Computed values

We ran HSE06+SOC on As_Si at the a-Ti0.33Si0.67/Si contact (plane 3, site 1, 4 Si neighbours, sample 1) and found that its E_seg relative to the bulk is -0.81 eV and its shift in the Schottky barrier for electrons is -0.512 eV.
When O/Ru(1 ML)/Ir(111) (ε = -4.5%) is calculated with r²SCAN (VASP, free layers: 2, k points: 12, layers: 4, spin orbit: False), the O chemisorption energy at 1/4 ML is -2.79 eV, the O adsorption energy (θ = 1/4 → 1/2 ML) is -2.43 eV, the work function at 1/4 ML relative to the clean surface is 0.40 eV and the perpendicular O–substrate stretch at θ = 1/4 ML is 561 cm⁻¹.
When Si hopping via Si(III)–O–Si(IV) at the boundary between Si(110) and SiO2 strained by -0.1% (structure A, crossing 1 with a 125° Si–O–Si angle) is calculated with r²SCAN (VASP, on a learned potential's structure), the formation energy with respect to the atom in crystalline silicon is 3.17 eV, the total-energy change for the migration step is 0.268 eV and the migration barrier is 0.363 eV.
We ran PET-MAD (a learned potential) on S migration along Si³⁺-O-Si⁴⁺ at the Si(001)/SiO2 interface (model A, across site 28, Si-O-Si angle 167°) and found that its total-energy change for the migration step is 0.435 eV and its migration barrier is 0.669 eV.
We ran r²SCAN (VASP, relaxed, force limit: 0.01) on Se_Si in the film at the a-Ti0.50Si0.50/Si interface (sample 10, site 9, neighbors: 5 Ti, 1 Si) and found that its E_seg relative to the bulk is -1.65 eV, its shift in the Schottky barrier for electrons is -0.0216 eV and its ΔV on dopant incorporation is 1.76 Å3.
When a (10-13) grain boundary in Ru with interstitial S at site 1 and substitutional S at the tight site is calculated with r²SCAN (CP2K, on a learned potential's structure), the specific GB resistivity γ is 0.8348 fΩ m².
When boron diffusion via the Si²⁺-N-Sn path with nitrogen replacing oxygen and tin replacing Si⁴⁺ at the Si(001)/SiO2 interface strained by +7.5% (model B, across site 32, Si-O-Si bond angle of 168°) is calculated with PET-MAD (a learned potential), the total-energy change for the migration step is -0.511 eV and the migration barrier is 0.91 eV.
We ran HSE06+SOC on As for Si in plane 4 (site 1, with 4 Si as neighbours) at a contact of amorphous Zr0.50Si0.50 on Si, sample 1 and found that its E_seg relative to the bulk is -0.666 eV and its shift in the Schottky barrier for electrons is -0.918 eV.
When the Cu Σ5(310) GB with interstitial S (site 1) and substitutional O (large-volume site) is calculated with r²SCAN (our DFT code, relaxing), the E_seg per defect is -1.02 eV, the boundary energy γ is -0.663 J m-2 and the excess volume is 1.52 Å.
When a Σ3(110) twist grain boundary in Cu with S substituted at the loose site is calculated with PET-MAD (a learned potential), the E_seg per defect is -0.404 eV, the boundary energy γ is 0.53 J m-2 and the excess volume is 0.856 Å.
When a Σ7 twist (111) grain boundary in Cu with its roomy atom taken out, in a 2-fold cell is calculated with PET-MAD (a learned potential, grain ang: 20, relaxed ang: 15), the E_seg per defect is -0.478 eV, the boundary energy γ is 0.496 J m-2 and the excess volume is 0.208 Å.
We ran LDA (Quantum ESPRESSO, on a learned potential's structure) on a Σ11(113) GB in Ir with two H interstitials (sites 1 and 2), substitutional F at the open site and substitutional B at the compressed site in a 2× supercell and found that its E_seg per defect is -0.612 eV and its boundary energy γ is -0.966 J m-2.
When P-doped a-Ti0.50(Si,Ge)0.50/Si0.5Ge0.5 contact sample 9 (dopant on Si site 1, plane 3, coordination: 2 Ge + 2 Si) is calculated with HSE06+SOC, the E_seg relative to the bulk is -0.309 eV and the shift in the Schottky barrier for electrons is -0.462 eV.
We ran r²SCAN (VASP) on a Σ27(115) grain boundary in Co with H at interstitial sites 1 and 3 and substitutional P at the tight site and found that its E_seg per defect is -0.275 eV and its boundary energy γ is 0.329 J m-2.
When a (21-30) grain boundary in Ru, second form, with its roomy atom taken out and its tight atom taken out is calculated with PET-MAD (a learned potential), the E_seg per defect is -0.528 eV, the boundary energy γ is 3.42 J m-2 and the excess volume is 0.709 Å.
We ran PET-MAD (a learned potential) on B hopping along Si³⁺-O-Ge(for Si³⁺) at a thick rough Si(001)/SiO2 interface, model C (across 24: Si-O-Si 147°) with charge +1 and found that its total-energy change for the migration step is -0.075 eV and its migration barrier is 1.43 eV.
We ran PET-OMATPES (a learned potential) on a Σ17(530) grain boundary in Co, second form, with S in hole 1 and found that its E_seg per defect is -2.30 eV, its boundary energy γ is 0.464 J m-2 and its excess volume is 0.463 Å.
We ran PET-MAD (a learned potential) on a Σ13(134) grain boundary in Ir with Si in hole 3 and Cl for its roomy atom and found that its E_seg per defect is -1.94 eV, its boundary energy γ is 0.0478 J m-2 and its excess volume is 1.10 Å.
When the insertion of AlCl into ClH2Si-Cl is calculated with OrbMol (a learned potential, on PBE0 structures), the insertion barrier ΔE‡ is 78.34 kJ/mol and the energy of reaction is -109.11 kJ/mol.
We ran PET-MAD (a learned potential, unrelaxed) on an atom of boron inserted among 1 Ti, 1 Ge and 2 Si neighbours in a void of the amorphous Ti0.50(Si,Ge)0.50 contact film on Si0.5Ge0.5 (sample no. 14, site no. 1) and found that its E_seg relative to the bulk is 0.94 eV.
We ran HSE06 (our DFT code) on a -4.8%-strained titanium (0001) surface with adsorbed O atoms and found that its O chemisorption energy at 1/4 ML is -6.49 eV and its work function at 1/4 ML relative to the clean surface is -0.17 eV.
When S for Ge in the film (site 6, with 7 Ti and 2 Si as neighbours) at a contact of amorphous Ti0.62(Si,Ge)0.38 on Si0.5Ge0.5, sample 4 is calculated with a tunnelling model on HSE06+SOC, the base-10 logarithm of the contact resistivity in Ω·cm² is -8.69.
We ran kinetic Monte Carlo on PET-MAD (a learned potential) on the O adlayer formed by exposing a monolayer of Mo on W(110) to 30 langmuir of O2 at 400 K and found that its oxygen surface coverage is 0.75 ML.
We ran OrbMol (a learned potential, on PBE0 structures) on the insertion of Al(CH3) into H3Si-Cl and found that its binding energy Eb of the complex is 12.03 kJ/mol and its energy of reaction is -181.59 kJ/mol.